First-principles data

Task: estimate the hybrid DFT (HSE06) result for Pb2AlTaO6 in Fm-3m.
Answer: unit cell dimension a 7.838 Å, theoretical density 9.910 g/cc, avg. NN distance rNN 2.105 Å, minimum first-shell coordination distance d_min of Pb 2.771 Å and longest Pb–X distance (X = first-shell neighbor) 2.771 Å

Q: What does DFT-PBEsol give for As₄Sr₃Tl₂ in C2/m?
A: The heat of formation is -0.65 eV per atom.

Q: What does r2SCAN+D3(BJ)-ATM give for Cs2LiInCl6 in P-3m1?
A: The heat of formation is -2.03 eV per atom.

Q: What does MACE-MPA-0 (machine-learned potential) give for In₂N₄ZnZr in Pm?
A: The Voigt–Reuss–Hill shear modulus is 44.18 GPa, the Hill Young's modulus EH is 117.5 GPa, the Poisson's ratio from the Hill-averaged bulk and shear moduli is 0.330, the polycrystalline longitudinal sound velocity is 5.357 km s⁻¹, the transverse wave speed cT in a polycrystalline solid is 2.701 km s⁻¹ and the elastic Debye temperature θD is 364.3 K.